Q: What does hybrid DFT (HSE06) give for Al2Cd2F2GeO8Si [C2]?
A: The average distance from the Cd site to its 7 nearest neighbors is 2.409 Å.